Simulation summary

formula	space group	system	method	remark	result
Al2AsSb	R3m	(0001) in-plane biaxial strain of +1.5%	PBE+D3	without LO-TO splitting	highest-frequency Γ mode without LO–TO splitting 351 cm-1
SiGe3N4O2	P1	-	PBE+D3(BJ)	doubtful	hole effective mass (harmonic mean over directions) 2.532 mₑ